Simulation summary

Task: estimate the r²SCAN+rVV10 result for the band of the rock of SiH2 bonded to C and Cl (mixed with the antisymmetric Si-C stretch of C bonded to four Si; skeletal bend at Si bonded to C, Cl and two Si; one mode per cell) at the reacting site after the step SiH2Cl2(g) → SiH2Cl* + Cl* (at the two atoms of one dimer (bare Si and bare C)) on otherwise hydrogen-saturated 2×1 silicon (001) surface (2.4 nm² cell) (remark: not checked against measurements; this method's intensities are noisy on Si and Ge, and weak ones by twofold or more; the product may have lower forms).
Answer: absolute IR intensity A per cell (E-field perpendicular to the surface) 0.1 km/mol

Task: estimate the DFT (PBEsol) result for the band of the bend of OH bonded to two Hf (mixed with the Hf-O stretch of OH bonded to two Hf; the lower in wavenumber of 2 such; one mode per cell) at the reacting site after the step Hf-O-H* + HfCl4 → Hf-O-HfCl3* + HCl (earlier: HfCl4 binds at O-H and loses Cl as HCl, then H2O replaces the grafted group's Cl with OH, releasing HCl (three times)) on OH-terminated α-cristobalite SiO₂(101) with 4.9 single Si-OH groups per nm² (1.6 nm² cell) (remark: not checked against measurements; the product may have lower forms).
Answer: absolute IR intensity A per cell (E-field perpendicular to the surface) 15 km/mol